First-principles data

compound  symmetry  system  method  result
tetragonal VNi₂Si₃  #115  Si-site Bi (Bi_Si) (site 1 of 3), 8.33% Bi doping  PBEsol  length of lattice vector a 3.832 Å; lattice constant c 5.599 Å; doped-site bond distance d_avg, averaged over the 4 nearest neighbours 2.516 Å; ΔV/V (per-atom volumes) 4.327 %
tetragonal WPt₉In₂  #123  Pt-site Zn (ZnPt) (site 1 of 4), 2.78% Zn doping  r²SCAN  length of lattice vector a 3.994 Å; lattice constant c 11.95 Å; doped-site bond distance d_avg, averaged over the 12 nearest neighbours 2.742 Å; ΔV/V (per-atom volumes) -0.055 %
cubic TiAl₃  -  Ti-site Ni (NiTi), 25% Ni doping  r²SCAN  length of lattice vector a 3.957 Å; doped-site bond distance d_avg, averaged over the 12 nearest neighbours 2.852 Å; ΔV/V (per-atom volumes) 0.043 %
monoclinic Ga₃PAsSb  #8  Sb-site Bi (BiSb) (site 2 of 2), 12.5% Bi doping  r²SCAN  length of lattice vector a 21.17 Å; unit cell dimension b 4.053 Å; lattice constant c 6.691 Å; doped-site bond distance d_avg, averaged over the 4 nearest neighbours 2.649 Å; ΔV/V (per-atom volumes) 0.518 %